Simulation summary

1. regular Al-O bond near the interface of Al2O3 on Ga-terminated GaAs(001), 1.2 Å into the amorphous Al2O3 from interface 1, the upper cation-terminated (001) face of GaAs against Al2O3, total charge 0, reaction: Al-O + HF → Al-F + H-O: r2SCAN (remark: one path at one site in one model; the bonds that change differ from those named; may include a change elsewhere in the stack; not checked against measurements) energy at the top of the minimum-energy path relative to the unreacted neutral site and isolated HF 0.63 eV, energy of the final state with respect to the neutral site plus free HF -0.95 eV
2. ordinary Ga–O bond in the vicinity of the interface of amorphous Al2O3 on amorphous InGaZnO4, 2.3 Å into the amorphous InGaZnO4 from interface 1, total charge 0, reaction: among the atoms of Ga-O + HF, a step that breaks Ga-O and O-H and forms O-H: HSE06 (remark: one path at one site in one model; a more direct path may be much lower; not checked against measurements) energy at the top of the minimum-energy path relative to the unreacted neutral site and isolated HF 0.44 eV
3. an O vacancy near the interface of HfO2/SiO2 on Si(001), 2.6 Å into the amorphous SiO2 from interface 1, the upper (001) face of Si against SiO2, total charge 0, reaction: among the atoms of Si-Si + HF, a step that breaks F-H and forms Hf-O, O-Hf, Si-H and Si-F: r2SCAN (remark: one path at one site in one model; a more direct path may be much lower; not checked against measurements) energy at the top of the minimum-energy path relative to the unreacted neutral site and isolated HF 0.93 eV
4. regular Ge-O bond near the interface of GeO2 on Ge(001), 1.4 Å into the amorphous GeO2 from interface 1, total charge 0, reaction: Ge-O + HF → Ge-F + H-O: HISS (remark: one path at one site in one model; may include a change elsewhere in the stack; not checked against measurements) energy at the top of the minimum-energy path relative to the unreacted neutral site and isolated HF 0.49 eV, energy of the final state with respect to the neutral site plus free HF -0.24 eV